First-principles data

trigonal SnIn (P-3m1), 4/4 superlattice by r²SCAN -> crystal density 7.269 g/cm3, In–neighbour distance averaged over the 12 closest atoms 3.342 Å, Sn–neighbour distance averaged over the 12 closest atoms 3.366 Å
Li2WS3 (R-3c) by r²SCAN -> crystal density 5.343 g/cm3, average nearest-neighbor distance ⟨dNN⟩ 2.457 Å, length of lattice vector a 6.074 Å, unit-cell parameter c 17.15 Å, W–neighbour distance averaged over the 6 closest atoms 2.435 Å
orthorhombic Zn2Ru2Y4BC (Pmma), 2/2 superlattice by r²SCAN -> crystal density 6.047 g/cm3, average nearest-neighbor distance ⟨dNN⟩ 2.403 Å, length of lattice vector a 7.080 Å, b 3.889 Å, unit-cell parameter c 14.19 Å, C–neighbour distance averaged over the 2 closest atoms 1.945 Å
tetragonal Al2MgSe2S2 (P-4), 2/2 superlattice by HSE06 -> crystal density 2.996 g/cm3, average nearest-neighbor distance ⟨dNN⟩ 2.343 Å, length of lattice vector a 5.656 Å, unit-cell parameter c 10.41 Å, Se–neighbour distance averaged over the 3 closest atoms 2.450 Å, S–neighbour distance averaged over the 3 closest atoms 2.334 Å
trigonal TiTa (P-3m1), 4/4 superlattice by r²SCAN -> crystal density 10.62 g/cm3, average nearest-neighbor distance ⟨dNN⟩ 2.886 Å, length of lattice vector a 2.910 Å, unit-cell parameter c 19.52 Å, Ti–neighbour distance averaged over the 12 closest atoms 2.905 Å, Ta–neighbour distance averaged over the 12 closest atoms 2.968 Å
MgCdTeSe (P4/mmm), 3 + 3 superlattice by r²SCAN -> crystal density 5.748 g/cm3, average nearest-neighbor distance ⟨dNN⟩ 2.790 Å, length of lattice vector a 4.118 Å, unit-cell parameter c 17.54 Å, Te–neighbour distance averaged over the 6 closest atoms 2.985 Å, Se–neighbour distance averaged over the 6 closest atoms 2.850 Å
orthorhombic ordered Fe3Al0.5Ga0.5 (Pmmm), 3/3 superlattice by PBEsol -> crystal density 7.893 g/cm3, average nearest-neighbor distance ⟨dNN⟩ 2.448 Å, length of lattice vector a 4.004 Å, b 5.664 Å, unit-cell parameter c 12.02 Å, Ga–neighbour distance averaged over the 8 closest atoms 2.453 Å
tetragonal ordered NiPdGe0.5Si0.5 (P4/mmm), 2/2 superlattice by r²SCAN -> crystal density 8.345 g/cm3, average nearest-neighbor distance ⟨dNN⟩ 2.373 Å, length of lattice vector a 3.976 Å, unit-cell parameter c 10.85 Å, Ni–neighbour distance averaged over the 9 closest atoms 2.554 Å, Pd–neighbour distance averaged over the 9 closest atoms 2.666 Å
monoclinic LiSrSbTe3 (P21/m) by HSE06 -> crystal density 5.197 g/cm3, average nearest-neighbor distance ⟨dNN⟩ 2.928 Å, length of lattice vector a 9.187 Å, b 4.428 Å, unit-cell parameter c 9.697 Å, conventional-cell β 104.0 degrees
HfRh2AsP (P-3m1), 2 + 2 superlattice by r²SCAN -> crystal density 9.976 g/cm3, average nearest-neighbor distance ⟨dNN⟩ 2.423 Å, length of lattice vector a 3.934 Å, unit-cell parameter c 12.18 Å, P–neighbour distance averaged over the 7 closest atoms 2.500 Å, As–neighbour distance averaged over the 7 closest atoms 2.556 Å
orthorhombic ordered Nb2Co2In0.5Ga0.5 (Pmc21), 2/2 superlattice by r²SCAN -> crystal density 8.968 g/cm3, average nearest-neighbor distance ⟨dNN⟩ 2.524 Å, length of lattice vector a 3.072 Å, b 13.83 Å, unit-cell parameter c 6.903 Å, In–neighbour distance averaged over the 14 closest atoms 2.967 Å
orthorhombic ordered ScZr1.5Ti1.5P2 (Pmm2), 1/1 superlattice by r²SCAN -> crystal density 5.102 g/cm3, average nearest-neighbor distance ⟨dNN⟩ 2.667 Å, length of lattice vector a 3.760 Å, b 3.766 Å, unit-cell parameter c 14.51 Å, Ti–neighbour distance averaged over the 5 closest atoms 2.680 Å